Computed values

Ru2B3 on diamond(110) was studied in r²SCAN with HSE06 band edges (remark: this method failed its lab check), where its ΦBn equals 4.42 eV and its ΦBp equals 0.87 eV.
Cu (001) on baddeleyite-structured HfO2 (111) was studied in r²SCAN+rVV10 with HSE06 band edges, where its ΦBn equals 1.71 eV.
amorphous Nb0.9Si0.1O2.45 on GaN was studied in r²SCAN with hybrid band edges (remark: a learned potential made the glass; this method failed a lab check: barrier for electrons), where its conduction band offset (barrier for electrons) equals 0.901 eV.
cubic TiC (100) on hexagonal CdS (10-10) was studied in r²SCAN+rVV10 with HSE06 band edges (remark: this method failed a lab check: a barrier's change between two metals on one substrate), where its ΦBn equals 0.94 eV and its ΦBp equals 1.25 eV.
hexagonal V2AlC (0001) on cubic SrTiO3 (110) was studied in r²SCAN+rVV10 with HSE06 band edges (remark: this method failed a lab check: a barrier's change between two metals on one substrate), where its ΦBn equals 0.08 eV and its ΦBp equals 3.25 eV.
Within r²SCAN+rVV10 with HSE06 band edges, cubic ScAs (100) on tetragonal AgGaS2 (110) (remark: this method failed a lab check: a barrier's change between two metals on one substrate) is found to have a ΦBn of 0.90 eV and a ΦBp of 1.37 eV.
Within r²SCAN with HSE06 band edges, Mo3Si on ZnS(110) (remark: this method failed a lab check: a barrier's change between two contacts on one III–V crystal; this method failed a lab check: a barrier's change between two nitrides or other such compounds on Si or Ge) is found to have a ΦBn of 1.21 eV and a ΦBp of 2.15 eV.
Tl (0001) on baddeleyite-structured ZrO2 (111) was studied in r²SCAN+rVV10 with HSE06 band edges, where its ΦBn equals 0.89 eV.